First-principles data

Li3Ga2 [R-3m] / PW91 / average DOS within approximately ±0.2 eV of the Fermi level 0.183 states/eV per atom
Si5C3Ge2 [I-4m2], at p = 3 GPa / DFT (LDA) / average DOS within approximately ±0.2 eV of the Fermi level 0.159 states/eV per atom
ScIrPd [Imma] / DFT (PBE) / average DOS within approximately ±0.2 eV of the Fermi level 0.939 states/eV per atom
Ti2ZrMoC4 [C2/m], (001) biaxial strain, ε_∥ = +2.25%, ε_⊥ = 0 / DFT (r2SCAN) / average DOS within approximately ±0.2 eV of the Fermi level 0.344 states/eV per atom / strain energy 21.54 meV/atom / ⟨σ_∥⟩ (tension positive) 13.49 GPa
BaCrO3 [Pm-3m], lattice parameters set to BaMoO3 values / MS2 / average DOS within approximately ±0.2 eV of the Fermi level 0.800 states/eV per atom / spin polarization P close to the Fermi level 99.94 % / maximum atom-resolved spin moment 2.125 Bohr magnetons
gold dioxide (AuO2) [Fmmm], (001) plane strained biaxially by -3% / DFT (LDA) / average DOS within approximately ±0.2 eV of the Fermi level 0.885 states/eV per atom / ⟨v_F⟩ 2.268 10⁵ m/s / strain energy 17.27 meV/atom / ⟨σ_∥⟩ (tension positive) -6.767 GPa
SrSnNbTiO6 [F-43m], at p = 7.5 GPa / DFT (PBE) / average DOS within approximately ±0.2 eV of the Fermi level 0.251 states/eV per atom
CSi7 [Amm2], under uniaxial strain of +0.5% in the [010] direction / GFN1-xTB (tight binding) / average DOS within approximately ±0.2 eV of the Fermi level 0.131 states/eV per atom / strain energy 0.222 meV/atom / uniaxial stress σ (positive in tension) 0.718 GPa
Ba2TiVS6 [P-3m1], (0001) plane strained biaxially by +1.5% / optB88-vdW (remark: doubtful) / average DOS within approximately ±0.2 eV of the Fermi level 0.292 states/eV per atom
HfGeN2 [P4/mmm] / revPBE / average DOS within approximately ±0.2 eV of the Fermi level 0.349 states/eV per atom / ⟨v_F⟩ 6.918 10⁵ m/s / G_VRH 81.05 GPa / Young's modulus (Voigt–Reuss–Hill average) 211.3 GPa / elastic stiffness c11 300.7 GPa / elastic stiffness c12 123.5 GPa
ZrTa3Si4 [Pmmm] / DFT (PBE) / average DOS within approximately ±0.2 eV of the Fermi level 0.378 states/eV per atom
LaCoPtSi2 [I-4m2] / DFT (PBE) / average DOS within approximately ±0.2 eV of the Fermi level 0.549 states/eV per atom / spin polarization P close to the Fermi level 18.11 % / maximum atom-resolved spin moment 0.854 Bohr magnetons
MnVAsSb [P3m1] / DFT (r2SCAN) / average DOS within approximately ±0.2 eV of the Fermi level 0.561 states/eV per atom / ⟨v_F⟩ 3.174 10⁵ m/s / spin polarization P close to the Fermi level 19.91 % / maximum atom-resolved spin moment 3.269 Bohr magnetons
zinc germanium nitride (ZnGeN2) [Ima2], at p = 20 GPa / MS2 / average DOS within approximately ±0.2 eV of the Fermi level 0.031 states/eV per atom
bismuth antimonide (BiSb) [Fm-3m] / r2SCAN+rVV10 (remark: doubtful) / average DOS within approximately ±0.2 eV of the Fermi level 0.167 states/eV per atom / ⟨v_F⟩ 6.890 10⁵ m/s
B2 TiRu [Pm-3m], (001) plane strained biaxially by -0.8% / DFT (PBE) / average DOS within approximately ±0.2 eV of the Fermi level 0.258 states/eV per atom / ⟨v_F⟩ 7.125 10⁵ m/s / strain energy 3.144 meV/atom / ⟨σ_∥⟩ (tension positive) -3.790 GPa